The etch step (*CH2)(*O)2SiF + H2O(g) → (*O)2SiF(OH) + *CH3 (H2O breaking the Si-C back bond; CH2 in place of one of the site's O neighbours) on α-cristobalite SiO2(101) with 4.9 single Si-OH groups per nm² (1.63 nm² cell) was studied in ωB97M-V//r2SCAN+rVV10 with a CCSD(T) cluster correction (remark: not checked against measurements), where its initial-state adsorption energy E_ads (negative values indicate binding) equals -0.53 eV and its reaction energy ΔEr from the isolated reactants to the product equals -0.08 eV.
Within r2SCAN+rVV10, the reaction SiHCl3(g) → SiCl3* + H* (dissociative adsorption) at the two atoms of the upper terrace's last dimer (bare Si and bare Si) on adsorbate-free Si(001)-2×1 with SB steps in the rebonded configuration (4.73 nm² cell) (remark: not checked against measurements; the steps were kept buckled, though a level form with spins is lower in some methods) is found to have a binding energy before reaction (negative if bound) of -0.45 eV and an overall reaction energy, from the separated reactants to the product of -2.33 eV.
The reaction SiHCl3(g) → SiCl3* + H* (dissociative adsorption; SiCl3 goes to the Ge atom and H to the Si atom) at the two atoms of one dimer (bare Si and bare Ge) on clean silicon (001) surface with a 2×1 reconstruction (2.36 nm² cell) was studied in r2SCAN+rVV10 (remark: not checked against measurements), where its binding energy before reaction (negative if bound) equals -0.41 eV and its overall reaction energy, from the separated reactants to the product equals -2.17 eV.
The reaction O-HfCl3* + H2O → O-HfCl2(OH)* + HCl (co-reactant's ligand exchange; following O-H* + HfCl4 → O-HfCl3* + HCl; the grafted Hf is bonded to two O and one OH of the surface) on a-Ta2O5 surface, OH coverage 4.7 nm⁻² (1.27 nm² cell) was studied in HSE06-D3(BJ)//r2SCAN+rVV10 (remark: not checked against measurements; one patch of a glass that a learned potential made), where its binding energy before reaction (negative if bound) equals -0.88 eV and its overall reaction energy at the best site found, separated reactants to separated products equals 0.19 eV.